At the PET-MAD-S 1.6 (machine-learned potential) level, Cu$_{12}$Sn$_{2}$SiGe in Fmm2 shows a shear modulus (Hill average) of 43.39 GPa, a Young's modulus (Hill average) of 116.2 GPa, a highest zone-centre vibration of the computed cell of 275.0 cm⁻¹, an energy of mixing from Cu6SnGe and Cu6SnSi in the Pmm2 structure of 0.121 meV/atom, a Poisson's ratio (Hill average) of 0.339 and a longitudinal speed of sound in a polycrystal of 4.504 km/s.
According to PET-MAD-S 1.6 (machine-learned potential), Pb$_{4}$CdS$_{4}$Se in Cm has a shear modulus (Hill average) of 23.89 GPa and a Young's modulus (Hill average) of 62.18 GPa.
According to PBE+D3, rock-salt magnesium oxide has a shear modulus (Hill average) of 128.3 GPa, a Young's modulus (Hill average) of 300.5 GPa, an elastic constant C11 of 287.2 GPa, an elastic constant C12 of 84.43 GPa, an elastic constant C44 of 150.3 GPa and a Poisson's ratio (Hill average) of 0.171. Experiment gives it a shear modulus of 130.8 GPa, a Young's modulus of 310 GPa (ceramic, 298 K), a C11 of 294 GPa (cubic), a C12 of 95.36 GPa (single crystal, 298 K), a C44 of 155 GPa (periclase, single crystal, 298 K, adiabatic) and a Poisson's ratio of 0.18 (rock salt, 293 K).
According to PET-OMat-S (machine-learned potential), TaNiAl$_{2}$ in I$\bar{4}$m2 has a shear modulus (Hill average) of 49.90 GPa, a Young's modulus (Hill average) of 134.3 GPa, an elastic constant C11 of 203.1 GPa, an elastic constant C12 of 152.6 GPa, an elastic constant C13 of 99.28 GPa and an elastic constant C33 of 203.1 GPa.
According to GGA-PBEsol, hexagonal diamond Si in P63/mmc has a shear modulus (Hill average) of 60.59 GPa, a Young's modulus (Hill average) of 149.6 GPa, an elastic constant C11 of 185.2 GPa, an elastic constant C12 of 54.08 GPa, an elastic constant C13 of 38.61 GPa and an elastic constant C33 of 211.2 GPa. As measured, Si (Fd-3m) has a shear modulus of 65 GPa (single crystal, approximate) and a Young's modulus of 165 GPa (bulk).
According to GGA-PBEsol, Sc4AlN5 in C2/m has a shear modulus (Hill average) of 158.5 GPa, a Young's modulus (Hill average) of 382.3 GPa, a Poisson's ratio (Hill average) of 0.206, a longitudinal speed of sound in a polycrystal of 9.966 km/s, a transverse speed of sound in a polycrystal of 6.062 km/s and an elastic Debye temperature of 905.9 K.
At the vdW-DF-cx level, CuAu-ordered GaSb$_{0.5}$As$_{0.5}$ (remark: doubtful) shows a shear modulus (Hill average) of 31.99 GPa, a Young's modulus (Hill average) of 80.33 GPa, a Poisson's ratio (Hill average) of 0.256, a longitudinal speed of sound in a polycrystal of 4.298 km/s, a transverse speed of sound in a polycrystal of 2.463 km/s and an elastic Debye temperature of 273.4 K.
According to PET-OMAD-S (machine-learned potential), ordered PtGe$_{0.5}$Si$_{0.5}$ in Pmn2$_{1}$ has a shear modulus (Hill average) of 59.35 GPa and a Young's modulus (Hill average) of 159.9 GPa.